Calculated properties

| formula | space group | functional | result |
|---|---|---|---|
| hexagonal OSSrZn | No. 186 | r²SCAN+rVV10 | O-p weight at the VB edge 29 % |
| orthorhombic Ba5I4O3 | No. 44 | r²SCAN+rVV10 | O-p weight at the VB edge 78 % |
| Ba2CdO2S | R3m | r2SCAN | O-p weight at the VB edge 86 % |
| AgSbO3 | Fd-3m | r2SCAN | O-p weight at the VB edge 47 %; Ag-d weight at the VB edge 51 % |
| TlInO2Cl2 | P2/c | r²SCAN+rVV10 | O-p weight at the VB edge 80 % |
| orthorhombic Ba2I2O | No. 72 | r²SCAN+rVV10 | O-p weight at the VB edge 60 % |
| hexagonal La2O2S | - | r²SCAN+rVV10 | O-p weight at the VB edge 18 % |
| tetragonal Cl2In2O5Ra3 | No. 139 | r²SCAN+rVV10 | O-p weight at the VB edge 93 % |
| monoclinic MoO2Rb2S2 | No. 15 | r²SCAN+rVV10 | O-p weight at the VB edge 2 % |
| rhombohedral AgKO6Ta2 | No. 155 | r2SCAN | O-p weight at the VB edge 60 %; Ag-d weight at the VB edge 38 % |
| monoclinic Ni2O4Rb | No. 11 | r2SCAN | O-p weight at the VB edge 61 % |